When rhombohedral MgCdHg2S4 in R3m is calculated with WC (remark: doubtful: it includes the strain energy of another functional's geometry), the E_form is -0.60 eV atom⁻¹. When tetragonal Li2BaAsP in I4mm is calculated with vdW-DF-C09, the E_form is -0.95 eV atom⁻¹. When RbLiPtF6 in P-31m is calculated with HSE06 (remark: doubtful: it includes the strain energy of another functional's geometry), the E_form is -1.53 eV atom⁻¹. When Sn4SSeTe2 in C2/m is calculated with AM05, the E_form is -0.39 eV atom⁻¹. We ran PBEsol on MgCo2O3 in C2/m and found that its E_form is -1.33 eV atom⁻¹. We ran r²SCAN on tetragonal HgHF in P4/nmm and found that its E_form is -0.40 eV atom⁻¹. When tetragonal AuCd2GaS4 in I-42m is calculated with r²SCAN, the E_form is -0.62 eV atom⁻¹. When cubic Lu6In2O in Fm-3m is calculated with r²SCAN, the E_form is -0.94 eV atom⁻¹. We ran LDA on Hf2FeIr in P4/mmm (remark: doubtful: it includes the strain energy of another functional's geometry) and found that its E_form is -0.67 eV atom⁻¹. We ran WC on TiPd in P4/nmm (remark: doubtful: it includes the strain energy of another functional's geometry) and found that its E_form is -0.54 eV atom⁻¹. We ran HSE06 on tetragonal Na3SeO4F in I4/mcm and found that its E_form is -1.65 eV atom⁻¹. We ran TM on trigonal VSn3Se8 in P-3m1 (remark: doubtful: it includes the strain energy of another functional's geometry) and found that its E_form is -0.47 eV atom⁻¹. When orthorhombic In2AlGaP2As2 in Ima2 is calculated with PBEsol+D3 (remark: doubtful: it includes the strain energy of another functional's geometry), the E_form is -0.29 eV atom⁻¹. When tetragonal Li4PtO4 in I4/m is calculated with BEEF-vdW (remark: doubtful: it relaxed to a cell whose proportions differ from the given one's by over 8%), the E_form is -1.53 eV atom⁻¹. We ran MACE-MPA-0 (machine-learned potential) on orthorhombic PbAu2GeO4 in I222 and found that its E_form is -0.86 eV atom⁻¹. When tetragonal Y4AgZn in P4/mmm is calculated with r²SCAN, the E_form is -0.23 eV atom⁻¹. We ran SevenNet-l3i5 (machine-learned potential) on Ca6Tl2O in Fm-3m and found that its E_form is -0.85 eV atom⁻¹. We ran rSCAN on orthorhombic BiNbO4 (bismuth niobate) in Cmc21 (remark: doubtful: it includes the strain energy of another functional's geometry) and found that its E_form is -2.34 eV atom⁻¹. When rhombohedral In7NP3As3 in R3m is calculated with r²SCAN, the E_form is -0.24 eV atom⁻¹. When tetragonal Ga7AsSb6 in I-4m2 is calculated with rev-vdW-DF2 (remark: doubtful: it includes the strain energy of another functional's geometry), the E_form is -0.13 eV atom⁻¹. When tetragonal SnHg3Se4 in I4/mmm is calculated with r²SCAN, the E_form is -0.21 eV atom⁻¹. Measurements on SiO2 (phase not stated) find a formation enthalpy of -910.9 kJ/mol (298.15 K, solid). We ran LDA on tetragonal SiO2 (silica) in I41/amd and found that its E_form is -2.98 eV atom⁻¹. When orthorhombic Pt4In3Tl in Fmmm is calculated with LDA (remark: doubtful: it includes the strain energy of another functional's geometry), the E_form is -0.27 eV atom⁻¹. When orthorhombic CsTlCu2Br4 in I222 is calculated with SOGGA, the E_form is -0.80 eV atom⁻¹.